We ran DFT (r2SCAN) on PdAgZn<sub>6</sub> (P-6m2) and found that its Pd 4d PDOS at E<sub>F</sub> (states/eV/Pd atom) is 0.18, its Ag 4d PDOS at E<sub>F</sub> (states/eV/Ag atom) is 0.041 and its Zn 3d PDOS at E<sub>F</sub> (states/eV/Zn atom) is 0.006.
We ran DFT (r2SCAN) on scandium monogermanide (Cmcm) and found that its Sc 3d PDOS at E<sub>F</sub> (states/eV/Sc atom) is 0.80, its Ge 4s PDOS at E<sub>F</sub> (states/eV/Ge atom) is 0.010 and its Ge 4p PDOS at E<sub>F</sub> (states/eV/Ge atom) is 0.16.
We ran DFT (r2SCAN) on ZrVIr (Imma) and found that its Zr 4d PDOS at E<sub>F</sub> (states/eV/Zr atom) is 0.53, its V 3d PDOS at E<sub>F</sub> (states/eV/V atom) is 0.86 and its Ir 5d PDOS at E<sub>F</sub> (states/eV/Ir atom) is 0.30.
When FeNi<sub>3</sub>Rh (Cmcm) is calculated with DFT (r2SCAN), the Fe 3d PDOS at E<sub>F</sub> (states/eV/Fe atom) is 0.51, the Ni 3d PDOS at E<sub>F</sub> (states/eV/Ni atom) is 0.98 and the Rh 4d PDOS at E<sub>F</sub> (states/eV/Rh atom) is 0.60.
We ran DFT (r2SCAN) on CaCu<sub>2</sub>GaS<sub>4</sub> (I-42m) and found that its Ca 3d PDOS at E<sub>F</sub> (states/eV/Ca atom) is 0.033, its Cu 3d PDOS at E<sub>F</sub> (states/eV/Cu atom) is 0.52, its Ga 4s PDOS at E<sub>F</sub> (states/eV/Ga atom) is 0.004, its Ga 4p PDOS at E<sub>F</sub> (states/eV/Ga atom) is 0.031 and its S 3p PDOS at E<sub>F</sub> (states/eV/S atom) is 0.31.
When Y<sub>2</sub>Pd<sub>6</sub>Si (Fm-3m) is calculated with DFT (r2SCAN), the Y 4d PDOS at E<sub>F</sub> (states/eV/Y atom) is 0.23, the Pd 4d PDOS at E<sub>F</sub> (states/eV/Pd atom) is 0.25 and the Si 3p PDOS at E<sub>F</sub> (states/eV/Si atom) is 0.63.
When Zr<sub>4</sub>FeCo<sub>3</sub> (I4/mmm) is calculated with DFT (r2SCAN), the Zr 4d PDOS at E<sub>F</sub> (states/eV/Zr atom) is 0.56, the Fe 3d PDOS at E<sub>F</sub> (states/eV/Fe atom) is 0.36 and the Co 3d PDOS at E<sub>F</sub> (states/eV/Co atom) is 0.20.
We ran DFT (r2SCAN) on Ba<sub>3</sub>Ir<sub>2</sub>Si<sub>4</sub> (C2/m) and found that its Ba 5d PDOS at E<sub>F</sub> (states/eV/Ba atom) is 0.67, its Ir 5d PDOS at E<sub>F</sub> (states/eV/Ir atom) is 0.65 and its Si 3p PDOS at E<sub>F</sub> (states/eV/Si atom) is 0.60.
We ran DFT (r2SCAN) on Mn6ZnP4 (P-6m2) and found that its Mn 3d PDOS at E<sub>F</sub> (states/eV/Mn atom) is 0.67, its Zn 3d PDOS at E<sub>F</sub> (states/eV/Zn atom) is 0.010 and its P 3p PDOS at E<sub>F</sub> (states/eV/P atom) is 0.17.
We ran DFT (r2SCAN) on La<sub>2</sub>Mg<sub>4</sub>NiIr (Amm2) and found that its La 5d PDOS at E<sub>F</sub> (states/eV/La atom) is 0.99, its La 4f PDOS at E<sub>F</sub> (states/eV/La atom) is 0.13, its Ni 3d PDOS at E<sub>F</sub> (states/eV/Ni atom) is 0.41 and its Ir 5d PDOS at E<sub>F</sub> (states/eV/Ir atom) is 0.37.
We ran DFT (r2SCAN) on Y3FeCo6Ni2 (R-3m) and found that its Y 4d PDOS at E<sub>F</sub> (states/eV/Y atom) is 0.42, its Fe 3d PDOS at E<sub>F</sub> (states/eV/Fe atom) is 0.63, its Co 3d PDOS at E<sub>F</sub> (states/eV/Co atom) is 0.85 and its Ni 3d PDOS at E<sub>F</sub> (states/eV/Ni atom) is 0.61.
We ran r²SCAN+rVV10 on BaBiAs2 (C2/m) and found that its Ba 5d PDOS at E<sub>F</sub> (states/eV/Ba atom) is 0.057, its Bi 6s PDOS at E<sub>F</sub> (states/eV/Bi atom) is 0.017, its Bi 6p PDOS at E<sub>F</sub> (states/eV/Bi atom) is 0.061, its As 4s PDOS at E<sub>F</sub> (states/eV/As atom) is 0.009 and its As 4p PDOS at E<sub>F</sub> (states/eV/As atom) is 0.14.